Computed values

Compound, Symmetry, Case, Theory, Remark, Result
orthorhombic Li2VAlO4(100) surface, "Pmmn, orthorhombic", slab thickness = 10.1 Å, PET-OMat-S (machine-learned potential), -, specific surface energy 0.6 J m-2
zinc-blende CdSe, F-43m, "(110) surface, 8.6 Å film", DFT (LDA), doubtful: it includes the strain energy of another functional's geometry, specific surface energy 0.4 J m-2
MoReS4, Cm, -, DFT (PBE), doubtful: it includes the strain energy of another functional's geometry, formation enthalpy -0.6 eV per atom
orthorhombic Mg2PtO4, "Imma, orthorhombic", "point defect Sb_Mg (4-fold site), sublattice concentration 1/8", DFT (LDA), doubtful, substitutional energy 4.8 eV
hexagonal NbWSe4, "P-6m2, hexagonal", "point defect Ta_Nb, sublattice concentration 1/4", r2SCAN+rVV10, -, DOS within ~0.4 eV of EF 0.356 states/eV per atom
monoclinic Ba4CdSnAs4, "Cm, monoclinic", -, DFT (LDA), doubtful: it includes the strain energy of another functional's geometry, formation enthalpy -0.9 eV per atom
trigonal ordered In0.5Ga0.5Sb(11-20) surface, "P3m1, trigonal", slab thickness = 6.7 Å, PET-OMAD-S (machine-learned potential), -, specific surface energy 0.4 J m-2
tetragonal lanthanum silver oxysulfide (LaAgOS), "P4/nmm, tetragonal", "(100) surface plane, slab thickness = 4.1 Å", DFT (r2SCAN), -, electron affinity 3.2 eV
rhombohedral BiSbTe3, "R3m, rhombohedral", "nanosheet, 3 ML", PBE+D3(BJ), doubtful, electron affinity 4.4 eV
CaSnF6, R-3, "In substituting for Sn, 1 in 4", rSCAN, -, theoretical widest DOS gap near the Fermi level EF 6.082 eV; theoretical gap between the highest occupied and lowest unoccupied levels 0.000 eV
chromic chloride (CrCl3), -, nanosheet, HSEsol, -, electron affinity 4.3 eV
rock salt lithium chloride(001) surface, -, slab thickness = 7.6 Å, DFT (PBEsol), doubtful, shortest nearest-neighbor distance 2.441 Å